1. C4H4N6S2 (C2/c, #15): HSE06+D3(BJ) computed bandgap 4.76 eV